Calculated properties

At the B2GP-PLYP-D3(BJ)//ωB97X-D3(BJ) level, the gas-phase dissociative ionization e⁻ + AlMe2I → AlMe2 + I⁺ + 2 e⁻ (remark: not checked against measurements) shows a 0 K thermochemical threshold energy of 14.03 eV.
At the DFT (LDA) level, wurtzite-type GaN with scandium substituted on 41.7% of the cation sites ((0001) film, biaxial strain ε = -2%, one Ga28Sc20N48 quasirandom cell, lowest-lying unconstrained +P to −P path found, 48 f.u.) (remark: not checked against measurements) shows a ferroelectric switching barrier of 77.7 meV per formula unit.
According to rev-vdW-DF2, butanal adsorbed on TiN(111), with a full layer of NH in the places of the next N (not dissociated, surface concentration 1.08E14 cm-2) (remark: not checked against measurements; an idealized termination) has an E_ads (negative for stable adsorption) of -0.44 eV.
At the transition-state theory on rev-vdW-DF2//r2SCAN+rVV10 level, H2O adsorbed on a full inhibitor layer of butylphosphonic acid (bound by BuPO3H2 + OH* → PC4H10O3* + H2O; 5.4 per nm²) on a-Al2O3 slab with 7.2 surface OH per nm² (1.11 nm² slab cell, gas phase at 10 Pa) (remark: r2SCAN+rVV10 missed its lab check on layers' densities and losses; one patch of a glass that a learned potential made; the reference surface relaxed to a lower form; the slab has a lower form) shows a log10 θ_eq of the intact molecule at 250 °C, neglecting reactions of -8.5.